PBEsol run on GaB2N2As [P3m1], pressurized to 10 GPa finished: calculated electronic band gap = 0.00 eV
PBE run on GeBi2Se2Te2, 2D form finished: a = 4.234 Å, mean nearest-neighbor separation = 2.950 Å, geometric thickness (center to center of the outermost atoms) = 10.84 Å, shortest Se–neighbor distance in the first coordination shell = 2.900 Å, longest Se–neighbour distance in the first coordination sphere = 3.291 Å